According to r2SCAN, against HSE06's band edges, a Sb-on-Si substitution in pyrochlore Sc2Si2O7 in Fd-3m has a defect's donor level, below the conduction-band bottom of 0.87 eV, a defect's acceptor level, above the valence-band top of 4.81 eV, a defect's deepest level, from the nearer band edge of 0.87 eV, a peak of the defect's emission of 4.22 eV and a defect's classical barrier to capture of 6.69 eV.

At the r2SCAN+rVV10, against HSE06's band edges level, Co in an interstitial position in monoclinic Cd2MgTe3 in Cc shows a defect's donor level, below the conduction-band bottom of 0.14 eV and a defect's deepest level, from the nearer band edge of 0.55 eV.

At the r2SCAN, against HSE06's band edges level, a Ge-on-vanadium substitution in orthorhombic V2Mg3O8 in Cmce shows a defect's donor level, below the conduction-band bottom of 4.02 eV, a peak of the defect's emission of 2.91 eV and a defect's classical barrier to capture of 3.29 eV.

According to r2SCAN, against HSE06's band edges, a W-on-Ta substitution in orthorhombic Ta2Ba2O7 in Cmcm has a defect's donor level, below the conduction-band bottom of 0.80 eV and a defect's deepest level, from the nearer band edge of 0.80 eV.